Simulation summary

formula & case & theory & remark & enthalpy of the singlet transition state for step 1 of 2 relative to the separated reactants at 298 K [kJ/mol] \\
\hline
gas-phase reaction RuCp2 + Si(OH)(OSiH3)3 → RuCp(OH) + Si(OSiH3)3(cyclo[CHCHCHCHCH]) & second reactant: a molecular model of a lone silanol; surface modeled: silica & r2SCAN-D4//ωB97X-D3(BJ) & not checked against measurements; another of the model's groups binds in the highest saddle, which may lie too low & 201.9 \\